DFT results

According to HSE06 (relaxed in HSE06), Cl on O's site in amorphous InGaZnO4 of low density (4.75 g/cm³) (mean over sites) (remark: a learned potential made the glass; not checked against measurements; the sites that gave a value needn't be typical) has a ΔE for filling V_O with ½Cl2 (q = 0 → +1, EF = E_CBM, negative if favorable) of -1.68 eV and a ΔE for filling V_O with ½Cl2 (q = +2 → +1, EF = E_CBM, negative if favorable) of -2.59 eV.
At the r2SCAN level, Cl-doped amorphous In-Zn-O (one Cl_O, In:Zn = 2:1) (O site, d(O–Zn) = 2.07, 2.10 Å and d(O–In) = 2.17, 2.32 Å in the pristine structure) (remark: a learned potential made the glass; not checked against measurements; one site in one model) shows a ΔE for filling V_O with ½Cl2 (q = +2 → +1, EF = E_CBM, negative if favorable) of -1.82 eV.
At the r2SCAN level, N-doped amorphous In-Ga-O (one N_O, In:Ga = 1:2) (at an O site with original bond lengths of 1.90, 1.90 and 1.97 Å (Ga–O) and 2.54 Å (In–O)) (remark: a learned potential made the glass; not checked against measurements, and a related check on crystals missed; one site in one model) shows a ΔE for filling V_O with ½N2 (q = 0 → -1, EF = E_CBM, negative if favorable) of -1.57 eV and a ΔE for filling V_O with ½N2 (q = +2 → -1, EF = E_CBM, negative if favorable) of -1.14 eV.
At the r2SCAN level, the N_O defect in a-In-Ga-Zn-O with a cation ratio of In:Ga:Zn = 3:1:1 (O site, d(In–O) = 2.03, 2.06, 2.09 Å in the defect-free cell) (remark: a learned potential made the glass; not checked against measurements, and a related check on crystals missed; one site in one model) shows a ΔE for filling V_O with ½N2 (q = 0 → -1, EF = E_CBM, negative if favorable) of 1.58 eV and a ΔE for filling V_O with ½N2 (q = +2 → -1, EF = E_CBM, negative if favorable) of 2.10 eV.
At the HISS level, Cl on O's site in amorphous In-Ga-Zn oxide (In:Ga:Zn = 2:3:1) (at an O site originally bonded to Ga at 1.94 Å, Ga at 2.06 Å, In at 2.23 Å, In at 2.37 Å) (remark: a learned potential made the glass; not checked against measurements; one site in one model) shows a ΔE for filling V_O with ½Cl2 (q = 0 → +1, EF = E_CBM, negative if favorable) of -1.65 eV and a ΔE for filling V_O with ½Cl2 (q = +2 → +1, EF = E_CBM, negative if favorable) of -2.22 eV.